Ba2 O3 Sr1 [Cmcm], under 4.5 GPa pressure | r²SCAN | static dielectric constant: 16
As2 Be2 Li1 Na1 [P-3m1] | r²SCAN | static dielectric constant: 14
C1 F1 O3 Rb1 Sr1 [P-6m2], -1% equibiaxial strain in (10-10) | r²SCAN+D3(BJ)-ATM | static dielectric constant: 7
C4 Ge1 Si3 [P-4m2], +3% uniaxial deformation along [001], cell otherwise fixed | r²SCAN | static dielectric constant: 10
CdLuNO [Pmma] | r²SCAN+D4 (remark: doubtful) | static dielectric constant: 18
scheelite-type ScVO$_{4}$, -1.5% equibiaxial strain in (001) | r²SCAN | static dielectric constant: 20
21R-SiC [R3m], +1.2% [1-100] uniaxial strain | r²SCAN | static dielectric constant: 10 [expt.: unstrained SiC (phase not stated): static permittivity = 10 (labelled high frequency)]
Al6 As5 N1 [P31m] | GGA-PBEsol (remark: doubtful) | static dielectric constant: 13
Ga2 Ge1 Mg1 N4 [I-42m] | GGA-PBEsol | static dielectric constant: 10
hexagonal La$_{2}$O$_{3}$, +1.5% [11-20] uniaxial strain | GGA-PBEsol | static dielectric constant: 27 [expt.: unstrained La2O3 (P-3m1): static permittivity = 30 (approximate value)]
I1 N3 Na2 [P4/mbm] | GGA-PBEsol | static dielectric constant: 13
CaMg2S3 [C2/m] | GGA-PBEsol | static dielectric constant: 14
Ba1 O9 Si4 [C2], in the PbSi$_{4}$O$_{9}$ lattice | GGA-PBEsol | static dielectric constant: 11
ZnScGaSeS2Te [P1] | r²SCAN | static dielectric constant: 10
Ba2 Ga1 Nb1 O6 [Fm-3m], +1.5% equibiaxial strain in (111) | GGA-PBEsol | static dielectric constant: 39
Cl1 Na1 O2 [C2/c], +1% uniaxial deformation along [001], cell otherwise fixed | r²SCAN | static dielectric constant: 5